## ScZrCu₁₀ [Pmmm]
AM05 results
density of states within about 0.4 eV of the Fermi level: 0.655 states/eV per atom

## TaNb₂O₆ [P4₂/mnm], (001) face, 4.4 Å thin film
r2SCAN results
surface energy: 1.61 J/m2

## Ag₅Cu₃ [I4mm], (100) face, 9.9 Å thin film
r2SCAN results
work function: 4.23 eV

## BaPbHgO₂Br₂ [Cm]
MS-PBEl results
mean electron effective mass: 0.81 m_e